DFT results

* ZrTiTe2Se2, two-dimensional (2D) nanosheet: SevenNet-0 (machine-learned potential) ΔE_mix vs. isostructural 2D ZrTiSe4 and 2D ZrTiTe4 -1.025 meV per atom
* Zr2Ti2Te7Se, sheet: PET-OMat-S (machine-learned potential) ΔE_mix vs. isostructural 2D ZrTiSe4 and 2D ZrTiTe4 1.088 meV per atom